orthorhombic NaAg₃H₄ (space group Pmmm)
functional: r2SCAN
mean atomic volume: 11.0 Å³ per atom

rhombohedral Cd₄S₂SeTe (space group R3m)
functional: PET-OMAD-S (machine-learned potential)
formation energy from the elements: -0.52 eV/atom

rhombohedral Ti₄CrFe₂Ni (space group R3m)
functional: r2SCAN
electronic DOS in a window of about ±0.2 eV centered on the Fermi energy: 0.549 states/eV per atom

Li7Mg (space group P-6m2)
functional: MACE-MPA-0 (machine-learned potential)
remark: without LO-TO splitting
ω_max(Γ): 321 cm⁻¹